Simulation summary

Task: estimate the DFT-r2SCAN result for substitutional In on the Au site (In(Au)) (site 2 of 5) in Au-Ag-Al compound Au₁₂Ag₃Al (P4/mmm) (site fraction 1/24).
Answer: electronic DOS in a window of about ±0.4 eV centered on the Fermi energy 0.275 states/eV per atom

Q: What does DFT-HSE06 give for samarium scandium silicide (SmScSi) (I4/mmm)?
A: The theoretical Eg is 0.00 eV.

Q: What does DFT-r2SCAN give for substitutional Au on the Mn site (Au(Mn)) in thortveitite-type dimanganese diphosphate (site fraction 1/8) (remark: not the ground state; doubtful: the moment doesn't fit the electron count, so bands are partly filled on this k-mesh)?
A: The total magnetic moment per cell is 35.51 μB and the largest single-site spin moment (m_max) is 4.411 μB.

Q: What does rev-vdW-DF2 give for the Mg-Ni-Sn compound Mg₄Ni₅Sn₆ (Cm)?
A: The electronic DOS in a window of about ±0.4 eV centered on the Fermi energy is 0.464 states/eV per atom.

Q: What does r²SCAN+D3(BJ) give for substitutional Y on the Zr site (Y(Zr)) in Hf₃ZrS₇Te (P3m1) (site fraction 1/4)?
A: The a-axis length is 3.680 angstrom, the lattice parameter c is 24.15 angstrom, the average of the 3 shortest interatomic distances from the doping site is 2.610 angstrom and the volume change per atom is 0.916 %.

Q: What does DFT-r2SCAN give for a thin (100)-oriented layer of Ca₄GeS₅ (thickness ≈ 9 Å, indices referred to the ordered cell, Cd substituted for the outermost Ca)?
A: The ionization potential is 5.21 eV.

Q: What does DFT-r2SCAN give for the (101) surface of rutile MgF2 (P42/mnm) (12.8 Å film)?
A: The specific surface energy is 0.90 J/m2.

Q: What does MACE-MPA-0 (machine-learned potential) give for a neutral Al vacancy in LaAlGe (P-6m2) (24-atom cell, from the pure elements)?
A: The formation energy is 0.44 eV.

Task: estimate the rev-vdW-DF2 result for a (010)-oriented surface of indium gallium antimonide (InGaSb₂) (Pmc2₁) (7.7 Å thick).
Answer: ionization potential 4.59 eV

Task: estimate the DFT-HSE06 result for Cl substituting for F in KBrF4 (I4/mcm) (1 in 16).
Answer: a-axis length 6.386 angstrom, lattice parameter c 11.34 angstrom, avg. dopant–NN distance 2.275 angstrom and volume change per atom 5.226 %

Q: What does DFT-PBEsol give for a thin (100)-oriented layer of La-Au-Al compound LaAu₃Al₃ (approximately 9 Å thick, indexed in the unit cell of the ordered structure)?
A: The a-axis length is 7.041 angstrom, the lattice parameter b is 8.611 angstrom, the mean nearest-neighbour distance is 2.638 angstrom and the distance between the outermost atomic planes is 6.838 angstrom.

Q: What does HSEsol give for cadmium diiodide (C2/m)?
A: The theoretical Eg is 3.19 eV.
In experiments on CdI2 (phase not stated), the band gap is 3.5 eV.

Task: estimate the PET-OMAD-S (machine-learned potential) result for a (110)-oriented surface of Ba-Ca-Mg compound BaCa₂Mg (P4/mmm) (8.3 Å thick).
Answer: specific surface energy 0.37 J/m2

Task: estimate the DFT-r2SCAN result for substitutional Ru on the Nb site (Ru(Nb)) in fergusonite lutetium orthoniobate (doped with 12.5% ruthenium).
Answer: theoretical energy gap between occupied and unoccupied states 0.675 eV

Task: estimate the PET-OMAD-S (machine-learned potential) result for Ca₃PBr₃ (Pm3̄m).
Answer: V/N 27.9 Å3/atom

Task: estimate the DFT-PBEsol result for a (110)-oriented surface of Ti-Ru-Co-Cu compound Ti₄RuCoCu₂ (P4mm) (10.8 Å thick).
Answer: electronic DOS in a window of about ±0.2 eV centered on the Fermi energy 0.913 states/eV per atom, spin polarisation near the Fermi level -2.63 % and largest single-site spin moment (m_max) 0.902 μB

Q: What does DFT-HSE06 give for the La-Cu-Ga compound La₂Cu₂Ga (P4/mbm)?
A: The electronic DOS in a window of about ±0.2 eV centered on the Fermi energy is 0.511 states/eV per atom.

Q: What does DFT-r2SCAN give for a (010)-oriented surface of magnesium cadmium zinc oxide (Mg₂CdZnO₄) (Cm) (6.7 Å thick)?
A: The conduction band minimum below the vacuum level is 3.64 eV.

Q: What does BEEF-vdW give for InSiTe₃ (P3̄1m)?
A: The theoretical max. energy gap near EF is 0.414 eV and the theoretical energy gap between occupied and unoccupied states is 0.414 eV.

Task: estimate the DFT-r2SCAN result for the (11-20) surface of Ta3TiC4 (R-3m) (7.8 Å film).
Answer: electron work function 3.89 eV

Q: What does DFT-HSE06 give for a (110)-oriented surface of francium iron fluoride (Fr₃FeF₆) (Fm3̄m) (6.8 Å thick)?
A: The mean nearest-neighbour distance is 2.244 angstrom, the geometric slab thickness excluding atomic radii is 5.033 angstrom and the min. internuclear distance is 1.900 angstrom.

Task: estimate the DFT (LDA) result for a (110)-oriented surface of Ba-Cu-Sn compound BaCuSn (C2/m) (8.3 Å thick).
Answer: theoretical Eg 0.00 eV

Task: estimate the DFT-PBEsol result for a neutral Ti-on-Mo antisite (Ti(Mo)) (next to 4 Mo and 4 Ti) in Ti-Nb-Mo compound TiNbMo₂ (F4̄3m) (simulation box of 32 atoms).
Answer: electronic DOS in a window of about ±0.4 eV centered on the Fermi energy 1.158 states/eV per atom

Task: estimate the OFR2 result for a (101̄0)-oriented surface of Mg-Y-Ag-Zn compound Mg₃Y₃AgZn₂ (P6̄2m) (6.5 Å thick).
Answer: electron work function 2.99 eV

Task: estimate the DFT-r2SCAN result for the neutral Ba vacancy (V(Ba)) in barium palladium antimonide (BaPdSb₂) (P2₁/m) (simulation box of 32 atoms).
Answer: electronic DOS in a window of about ±0.4 eV centered on the Fermi energy 0.395 states/eV per atom

Q: What does PET-OMAD-S (machine-learned potential) give for the (001) surface of Ir2In5 (C2/c) (7.6 Å film)?
A: The specific surface energy is 0.95 J/m2.

Task: estimate the DFT-r2SCAN result for the neutral Ti vacancy (V(Ti)) (15-fold site) in titanium tin carbide (Ti₃SnC) (Cmcm) (simulation box of 30 atoms).
Answer: electronic DOS in a window of about ±0.4 eV centered on the Fermi energy 0.682 states/eV per atom

Task: estimate the MACE-MPA-0 (machine-learned potential) result for the Ti-Cr-Al-Ga compound Ti₂Cr₂AlGa₁₁ (Fmm2).
Answer: bulk elastic modulus 97 GPa

Q: What does rVV10 give for substitutional Cl on the S site (Cl(S)) (site 3 of 3) in HfZrS₃Te (P3̄m1) (site fraction 1/18)?
A: The energy of substitution is -0.11 eV.

Task: estimate the MACE-MPA-0 (machine-learned potential) result for Hf2Ta3Nb2C7 (I4mm).
Answer: G_VRH 213.5 GPa, VRH-averaged elastic modulus E 527.4 GPa, C11 610.4 GPa, C12 233.5 GPa, C13 152.7 GPa and C33 687.1 GPa

Task: estimate the HISS result for a thin (100)-oriented layer of Sr-Au-Zn-In compound SrAu₄ZnIn (t ≈ 7 Å, outermost Au atoms replaced with Cu).
Answer: theoretical Eg 0.00 eV

Task: estimate the optPBE-vdW result for Re substituting for Pd (site 1 of 2) in D022 NbPd3 (I4/mmm) (1 in 27) (remark: doubtful: it includes the strain energy of another functional's geometry).
Answer: energy of substitution 1.21 eV